First-principles data

O-deficient site (V_O) with added N close to the a-Al2O3/a-InGa3Zn2O8 interface, 1.1 Å into the amorphous InGa3Zn2O8 from interface 1 by DFT-r2SCAN (remark: one site in one model; the glass itself may hold the carrier; includes a wider rearrangement of the stack; an unsure charge correction; its depth differs with its charge; the same calculation in HSE06 missed its lab check) → transition level above valence band of amorphous InGa3Zn2O8 (+4/+2) 0.86 eV